Computed values

crystal, symmetry, system, method, remark, volume [Å³ per atom]
trigonal Ba1 O8 Pd1 V2, "P-3, trigonal", +2% biaxial strain parallel to (11-20), SevenNet-l3i5 (machine-learned potential), -, 15.9
rhombohedral Fe1 Hf2 Mn3, "R-3m, rhombohedral", +1% uniaxial strain parallel to [0001], HSE06, doubtful, 17.4
MgIn2GeN4, I-42m, -, r²SCAN+rVV10+SOC, -, 13.5
GeSiO4, Cmmm, +1% biaxial strain in the (001) plane, r²SCAN, -, 8.7